* trigonal Ge6 Hf5 Mo5 in No. 150, V_{Hf}⁰ defect (15-fold site), 32-site supercell: HSE12s mean density of states in a window of roughly ±0.4 eV centred on E_F 0.399 states/eV per atom
* orthorhombic Au1 Ca5 Si2 in No. 69, Ga_{Si} defect, 1/8 substitution: HSE06 mean density of states in a window of roughly ±0.4 eV centred on E_F 0.467 states/eV per atom
* Ta2TiW3Mo10 in Pmmm: PBEsol mean density of states in a window of roughly ±0.4 eV centred on E_F 0.499 states/eV per atom, modulus of rigidity (Hill average) 115.6 GPa, isotropic Young's modulus in the Voigt–Reuss–Hill (VRH) scheme 303.2 GPa, maximum phonon frequency at Γ (simulation cell) 295.0 1/cm, Poisson's ratio ν_H in the Hill approximation 0.312, v_L (polycrystal) 5.752 km s⁻¹
* orthorhombic In1 La3 Pt3 Sn2 in No. 38: HSE12s mean density of states in a window of roughly ±0.4 eV centred on E_F 0.332 states/eV per atom
* cubic Al2 Co1 Cu1 in No. 225, Ni_{Cu} defect, 1/8 substitution: PBEsol mean density of states in a window of roughly ±0.4 eV centred on E_F 0.523 states/eV per atom
* orthorhombic C1 Ga1 Hf3 in No. 63, Mn_{Hf} defect (14-fold site), x_Mn = 16.7%: HSE06 mean density of states in a window of roughly ±0.4 eV centred on E_F 0.384 states/eV per atom, near-E_F spin polarization -14.29 %, M_tot per cell 2.744 Bohr magnetons, largest local magnetic moment (spin contribution) 3.454 Bohr magnetons
* orthorhombic Cu1 Ga1 Zr1 in No. 44: HSE06 mean density of states in a window of roughly ±0.4 eV centred on E_F 0.491 states/eV per atom
* B2 IrAl, Au_{Ir} defect, 1/16 substitution: HSE06 mean density of states in a window of roughly ±0.4 eV centred on E_F 0.214 states/eV per atom
* spinel mercury chromium selenide, Se_{Hg}⁰ defect, 28-site supercell: PBEsol mean density of states in a window of roughly ±0.4 eV centred on E_F 0.246 states/eV per atom, near-E_F spin polarization 59.67 %, M_tot per cell 23.95 Bohr magnetons, largest local magnetic moment (spin contribution) 2.909 Bohr magnetons
* V4AgTe8 in I-4m2, I substituting for Te (4-fold site), 1 in 16: AM05 mean density of states in a window of roughly ±0.4 eV centred on E_F 0.595 states/eV per atom, near-E_F spin polarization 11.69 %, M_tot per cell 12.68 Bohr magnetons, largest local magnetic moment (spin contribution) 1.592 Bohr magnetons
* tetragonal Pd3 Pt12 Ru1 in No. 123, Cu_{Pt} defect (site 3 of 5), 1/24 substitution: AM05 mean density of states in a window of roughly ±0.4 eV centred on E_F 1.428 states/eV per atom
* rhombohedral Al3 Co1 Cu1 in No. 160, V_{Co}⁰ defect, 35-site supercell: HSE03 mean density of states in a window of roughly ±0.4 eV centred on E_F 0.334 states/eV per atom, near-E_F spin polarization -15.23 %, M_tot per cell 10.96 Bohr magnetons, largest local magnetic moment (spin contribution) 1.831 Bohr magnetons
* LaRhCoAs2 in P4/nmm: HISS mean density of states in a window of roughly ±0.4 eV centred on E_F 0.265 states/eV per atom
* hexagonal Ba1 Bi1 Pt1 in No. 187, H_{i}⁰ defect, 24-site supercell: MS1 mean density of states in a window of roughly ±0.4 eV centred on E_F 0.607 states/eV per atom
* tetragonal As1 Lu2 P1 Pt10 in No. 139: WC mean density of states in a window of roughly ±0.4 eV centred on E_F 0.255 states/eV per atom
* tetragonal Ga1 Mg1 Pd5 in No. 123, Pd_{Mg}⁰ defect, 28-site supercell: r2SCAN+D3(BJ) mean density of states in a window of roughly ±0.4 eV centred on E_F 0.656 states/eV per atom
* Pd12AuBi3 in P4/mmm, Pt substituting for Pd (site 2 of 5), 1 in 24: r2SCAN mean density of states in a window of roughly ±0.4 eV centred on E_F 0.476 states/eV per atom
* La4BiTe7 in P-4m2, neutral Te vacancy (site 5 of 5), 24-atom cell: PBEsol mean density of states in a window of roughly ±0.4 eV centred on E_F 0.332 states/eV per atom
* HfTa2MoC4 in I-4m2: HSE06 mean density of states in a window of roughly ±0.4 eV centred on E_F 0.296 states/eV per atom, modulus of rigidity (Hill average) 220.9 GPa, isotropic Young's modulus in the Voigt–Reuss–Hill (VRH) scheme 540.4 GPa, C11 698.1 GPa, C12 147.1 GPa, C13 132.1 GPa
* tetragonal Sn1 Ta3 in No. 123, Pb_{Sn} defect, 1/8 substitution: r2SCAN mean density of states in a window of roughly ±0.4 eV centred on E_F 0.655 states/eV per atom
* orthorhombic Ge6 Mo2 Ti1 in No. 21, Ti_{Ge}⁰ defect (next to 5 Ge, 2 Mo and 3 Ti), 36-site supercell: r2SCAN mean density of states in a window of roughly ±0.4 eV centred on E_F 0.374 states/eV per atom
* cubic Bi1 Ti3 in No. 223, Si_{Bi} defect, 1/8 substitution: r2SCAN-L mean density of states in a window of roughly ±0.4 eV centred on E_F 1.395 states/eV per atom
* Ti3S4Se2 in P3m1, P substituting for Se (site 2 of 2), 1 in 8: HSE06+D3(BJ) mean density of states in a window of roughly ±0.4 eV centred on E_F 0.121 states/eV per atom
* monoclinic Al1 Cu2 Eu1 in No. 12: HISS mean density of states in a window of roughly ±0.4 eV centred on E_F 0.375 states/eV per atom, near-E_F spin polarization -1.42 %, largest local magnetic moment (spin contribution) 6.988 Bohr magnetons